DFT results

Compound; Symmetry; System; Method; Remark; Result
rhombohedral ordered LiTa0.75Nb0.25O3; R3, no. 146; -; DFT-r2SCAN; -; "highest electromechanical coupling k² in the thickness-shear mode 34.1 %; maximum e_31,f 3.38 C/m2; highest figure of merit for piezoelectric energy harvesting 30.2 GPa"
tetragonal ordered Mg0.5Cd0.5Se; I-42d, no. 122; 300 K; r2SCAN+rVV10; -; "Λ_median of heat-carrying phonons 120 nm; median heat-carrier speed 1.9 km/s; median phonon lifetime (heat-carrying modes) 54 ps"
tetragonal Bi2RuO6; P42/mnm, no. 136; 300 K; DFT-r2SCAN; -; "size of cubic forces relative to harmonic forces in per cent for classical thermal motion 17; Γ_4ph as a percentage of Γ_total for heat-carrying phonons 10; coherence contribution to lattice thermal conductivity in percent 16"
rhombohedral YCuF6; R-3, no. 148; -; DFT-r2SCAN; without LO-TO splitting; maximum zone-center phonon frequency (no LO-TO splitting) 581 cm^-1
monoclinic FeV3O8; Cm, no. 8; -; r2SCAN+U and HSE06; -; "ε_∞ 5.70; phonon contribution to the static permittivity 16.7; RI 2.39; optical anisotropy Δn 0.279; R (below E_g) 0.168; electronic polarizability 20.1 Å³ per formula unit"
CeSiO4; I41/amd; -; DFT-r2SCAN; -; c_V(298 K) 0.456 kJ/(kg K)
Sr2NiWO6; I4/m; -; r2SCAN+U and HSE06; -; "wavenumber of the most intense infrared band 620 cm^-1; integrated intensity of the strongest infrared absorption band 2818 km/mol; total infrared absorption intensity 9956 km/mol; maximum polar-mode LO frequency ω_LO 768 cm^-1"
orthorhombic Sr2ZnZrS5; Cmc21, no. 36; -; DFT-r2SCAN; -; "RMS atomic displacement (Zr, a axis, 298 K) 0.093 Å; square root of the b-axis mean-square displacement of Zr at 298 K 0.091 Å; rms displacement of Zr along c at 298 K 0.102 Å; RMS atomic displacement (S, a axis, 298 K) 0.089 Å; square root of the b-axis mean-square displacement of S at 298 K 0.096 Å; rms displacement of S along c at 298 K 0.099 Å"